{"formula": "tetragonal Au₄O₅Te", "sg": "I4̄m2, no. 119", "case": "(112) facet", "xc": "DFT-r2SCAN", "WF [eV]": 6.06}
{"formula": "rhombohedral CrAl₁₅C₁₂", "sg": "R3m, no. 160", "xc": "DFT-PBEsol", "cell volume per atom [Å³ per atom]": 11.5}
{"formula": "NbMo2N3", "sg": "Pmn21", "case": "compare: mixture", "xc": "DFT-PBEsol", "V_PBEsol [Å³ per atom]": 10.12, "energy of formation ΔEf (GGA-PBEsol) [eV/atom]": -0.825}
{"formula": "CoPd17Si9", "sg": "Amm2", "xc": "DFT-r2SCAN", "cell volume per atom [Å³ per atom]": 14.1}